DFT results

crystal & space group & system & method & remark & result \\
\hline
ordered Zr$_{0.5}$Ti$_{0.5}$PCl & - & 2D sheet, biaxially strained in plane by +0.5% & PBE & - & E(ε) − E(0) 0.539 meV atom⁻¹; mean normal membrane stress (tension positive) 0.573 N/m \\
ordered Ta$_{3}$Ge$_{0.5}$Si$_{0.5}$ & Pm$\bar{3}$, #200 & (001) in-plane biaxial strain of +2% & r2SCAN & - & atomic volume 17.3 Å3/atom \\
karelianite (vanadium sesquioxide) & - & - & LDA & doubtful & electronic DOS in a window of about ±0.2 eV centered on the Fermi energy 0.588 states/eV per atom; spin polarization near the Fermi level -0.21 % \\
ordered Ge$_{0.25}$Si$_{0.75}$ & Cm, #8 & uniaxial strain ∥ [001]: -2% & GFN1-xTB (tight binding) & doubtful: the gap is so narrow that the bands may be inverted & effective mass of electrons 0.32 m0 \\